Crystal  Space group  System  Functional  Remark  Core-level Ta 4f binding-energy shift (relative to Ta on Hf's site at charge +1) [eV]
HfZrO4 (HZO)  #7  O–Ta complex (O_i–Ta_Hf), polar orthorhombic phase, Hf and Zr in alternate (001) planes, charge +1, on the O site with 2 Zr at 2.04 to 2.16 Å and 1 Hf at 2.13 Å, atom: Ta with 7 O at 1.94 to 2.18 Å, part of the defect  HSE06 ΔSCF on r2SCAN geometries  such values missed their lab check, which had only other elements; the frozen core may make Ta's shifts 10 to 20% too large  -0.09